Simulation summary

* CoFe3La2Ge4 (C222, No. 21): linear response in PBEsol EPC constant λ 0.19